Simulation summary

Sc3SiN2 [P63/mmc]
functional: r2SCAN
modulus of rigidity: 114 GPa
E: 274 GPa

CaMgAl [Imma]
functional: r2SCAN
theoretical density: 2.08 g/cm³
E_compound − E_competing phases: 35 meV/atom
cohesive energy (E_coh): 2.67 eV per atom
electronic density of states at the Fermi level N(EF): 0.55 per eV per atom